DFT results

Crystal, System, Functional, Remark, Stable charge with the Fermi level at the VBM of amorphous In2O3 [e], Stable charge with the Fermi level at the CBM of amorphous In2O3 [e]
"near-interface O vacancy with 2 N substituted for 2 O beside it, for amorphous HfO2 on amorphous In2O3", "1.3 Å deep in a-In2O3, measured from interface 1", r2SCAN, one site in one model; shallow levels aren't counted; a nearby site is lower; a lower state of another sort isn't counted, 4, 2